Computed values

α-cristobalite SiO2(101) with 4.9 single silanols per nm², reaction O-Hf(NEtMe)3* + HCOOH → O-Hf(NEtMe)2(O2CH)* + HNEtMe (co-reactant's ligand exchange; following O-H* + Hf(NEtMe)4 → O-Hf(NEtMe)3* + HNEtMe; the grafted Hf is bonded to one O and one OH of the surface), 1.63 nm² cell; RPBE//r2SCAN+rVV10 (remark: not checked against measurements; other bonds change too); reaction energy (from the separated reactants to the separated products) -1.76 eV; reaction energy (from the separated reactants to the adsorbed products, before desorption) -0.70 eV
reaction H2* + Cl* → HCl* + H* on Si-terminated TiSi(210) (axes b < c < a); optB88-vdW//rev-vdW-DF2 (remark: not checked against measurements); reaction energy (each species adsorbed separately) 1.22 eV
Si(100)-(2×1):H with one H per dimer atom, reaction Si-H* + MoCp2H2 → Si-MoH(C5H5)2* + H2 (MoCp2H2 = bis(cyclopentadienyl)dihydridomolybdenum), 1.18 nm² cell; rev-vdW-DF2//r2SCAN+rVV10 (remark: not checked against measurements); reaction energy (from the separated reactants to the adsorbed products) -0.82 eV; reaction energy (from the separated reactants to the separated products) -0.75 eV; desorption energy of the gaseous product 0.07 eV
clean (2×1)-reconstructed Si0.5Ge0.5(001) under −2.0% epitaxial strain, matched to Si, reaction As (adatom) + Si (top layer) → As (top layer) + Si (adatom) (an adatom's exchange into the top layer), 2.36 nm² cell; rev-vdW-DF2//r2SCAN+rVV10 (remark: not checked against measurements; one random arrangement of the alloy); reaction energy 0.09 eV; reaction energy (to the product, at the best site found) -0.19 eV
SiHI2(a) → SiHI(a) + I(a) on the Si-terminated (110) face of Mo3Si; optB88-vdW//rev-vdW-DF2 (remark: not checked against measurements); reaction energy (each species adsorbed separately) -0.02 eV
surface reaction CH2OH(a) → CH2(a) + OH(a) over Al-terminated TiAl(110) (γ phase); RPBE//rev-vdW-DF2 (remark: not checked against measurements); reaction energy (each species adsorbed separately) -1.51 eV
amorphous MoO3 with an OH density of 4.1 nm⁻², as a model of native Mo oxide, reaction O-H* + Hf(NMe2)4 → O-Hf(NMe2)3* + HNMe2 (Hf(NMe2)4 = tetrakis(dimethylamido)hafnium), 1.46 nm² cell; r2SCAN+rVV10 (remark: not checked against measurements; one patch of a glass that a learned potential made); reaction energy (from the separated reactants to the separated products) -1.90 eV; reaction energy (from the separated reactants to the separated products, with the surface annealed) -2.25 eV
elementary step cyclo[C(CHC)CH(O)CCHCHCH]* + O* -> cyclo[C(CHC)CCHCHCCH(O)]* + OH* on the Ru(10-15) surface; optB88-vdW//rev-vdW-DF2 (remark: not checked against measurements); reaction energy (each species adsorbed separately) 0.54 eV
the reaction AlH3F* → AlH3* + F* on Al/Ir-terminated IrAl(110); r2SCAN+rVV10//rev-vdW-DF2 (remark: this method puts whole depositions too far uphill; a bond is so stretched that an adsorbate may be little more than its pieces); reaction energy (each species adsorbed separately) 1.31 eV
CF3C(O)CC(O)CF(O)O(ads) → CF3C(O)CC(O)CFO(ads) + O(ads) on the Cu(111) surface; RPBE//rev-vdW-DF2 (remark: not checked against measurements); reaction energy (each species adsorbed separately) -0.66 eV
reaction AlI* + H* → Al* + HI* on Al-terminated θ-CuAl2(001); RPBE//rev-vdW-DF2 (remark: this method puts whole depositions too far uphill); reaction energy (each species adsorbed separately) 1.18 eV
reaction Zr(CH3)(Cp)* → Zr(Cp)* + CH3* on Si-terminated ZrSi2(021) (axes c < a < b); RPBE//rev-vdW-DF2 (remark: this method puts whole depositions too far uphill); reaction energy (each species adsorbed separately) -1.23 eV
adsorbate-free Rh(111), reaction Me* + H* → CH4 (ligand's removal by adsorbed hydrogen; following CH4 → Me* + H*), 0.99 nm² cell; rev-vdW-DF2//r2SCAN+rVV10 (remark: not checked against measurements; its electronic state is in doubt; r2SCAN+rVV10's magnetism here may be an artefact; the reference surface isn't in its lowest form); reaction energy (to the separated products) 0.06 eV; reaction energy (to the adsorbed products, before desorption) -0.07 eV; desorption energy of the gaseous product 0.13 eV
bare Mo(110), reaction NMe2* → NMe* + CH3* (ligand's decomposition on a metal; following HNMe2 → NMe2* + H), 1.12 nm² cell; rev-vdW-DF2//r2SCAN+rVV10 (remark: not checked against measurements); reaction energy -1.34 eV; reaction energy (to the product, at the best site found) -1.48 eV
a-HfO2 with a surface OH coverage of 6.7 per nm², reaction [C4H10N]* + Hf(NMe2)4 → NMe2* + [C4H10N]Hf(NMe2)3 (Hf(NMe2)4 = tetrakis(dimethylamido)hafnium) at a full inhibitor layer of butylamine (bound by BuNH2 + OH* → C4H10N* + H2O; 4.2 per nm²), less one molecule per cell,, 1.19 nm² cell; rev-vdW-DF2//r2SCAN+rVV10 (remark: not checked against measurements; one patch of a glass that a learned potential made); reaction energy (from the separated reactants to the separated products) 0.38 eV
bare NiO(100), etch step *OH + *OH → *O + H2O(g) (H2O forming from OH and a neighbouring OH; once the site has reacted with 2 HCl), 1.38 nm² cell; HSE06-D3(BJ)//r2SCAN+rVV10 (remark: not checked against measurements; no Hubbard U; other bonds change too; the initial surface may have a lower form); reaction energy (to the separated products, at the best site found) 1.16 eV